Q: What does LDA give for CaHgSnSe3 in No. 174 (lattice parameters set to CaHgGeSe3 values) (remark: doubtful: the gap is so narrow that the bands may be inverted)?
A: The conduction-band effective mass is 2.11 m_e.

Q: What does r²SCAN give for zinc indium telluride (ZnIn2Te4) in No. 82 (at 1.5 GPa)?
A: The conduction-band effective mass is 0.14 m_e.